lone rhenium atom on a free-standing one-layer 1T-ZrS2 membrane with one missing S atom in the top face by RPBE on r2SCAN+rVV10 geometries (remark: not checked against measurements; a trap on the path costs more to leave) => out-of-plane diffusion barrier across the sheet from the top side, from the landing site 1.30 eV, Eb(bottom→top) through the sheet, referenced to the landing site 1.97 eV
In adatom on freestanding pristine h-BN monolayer, biaxially stretched by 2% by rev-vdW-DF2 on r2SCAN+rVV10 geometries (remark: not checked against measurements) => cross-layer diffusion barrier starting at the landing site 8.89 eV
lone vanadium atom on a free-standing one-layer 1H-MoTe2 membrane with one missing Te atom in the top face by r2SCAN+rVV10 (remark: not checked against measurements; the top is a crossing of two electronic states; from below, a trap on the path costs more to leave; assumes that the spin changes freely; leaving the opening costs more) => out-of-plane diffusion barrier across the sheet from the top side, from the landing site 2.38 eV, Eb(bottom→top) through the sheet, referenced to the landing site 0.17 eV
one Re atom on free-standing monolayer 1T-TiS2 with one S vacancy in the upper face by RPBE on r2SCAN+rVV10 geometries (remark: not checked against measurements; a trap on the path costs more to leave) => out-of-plane diffusion barrier across the sheet from the top side, from the landing site 0.62 eV, Eb(bottom→top) through the sheet, referenced to the landing site 1.11 eV
single Sc atom on freestanding InSe monolayer with one Se vacancy in the top Se layer by HSE06+rVV10 on r2SCAN+rVV10 geometries (remark: not checked against measurements) => out-of-plane diffusion barrier across the sheet from the top side, from the landing site 0.79 eV, Eb(bottom→top) through the sheet, referenced to the landing site 0.57 eV
individual Cs atom on a free-standing 1H-MoSe2 membrane with a hole of one Mo atom and the six Se atoms bonded to it by rev-vdW-DF2 on r2SCAN+rVV10 geometries (remark: not checked against measurements; the empty opening is metastable; leaving the opening costs more) => cross-layer diffusion barrier starting at the landing site 1.16 eV
lone scandium atom on a free-standing one-layer 1H-WSe2 membrane with a small pore of two neighbouring missing Se columns by HSE06+rVV10 on r2SCAN+rVV10 geometries (remark: not checked against measurements; leaving the opening costs more) => cross-layer diffusion barrier starting at the landing site 0.99 eV, penetration barrier through the sheet from the most stable site 0.99 eV
one Mo atom on free-standing monolayer 1T-SnS2 with one S vacancy in the upper face by r2SCAN+rVV10 (remark: not checked against measurements; a trap on the path costs more to leave; from below, a trap on the path costs more to leave) => out-of-plane diffusion barrier across the sheet from the top side, from the landing site 0.70 eV, Eb(bottom→top) through the sheet, referenced to the landing site 1.19 eV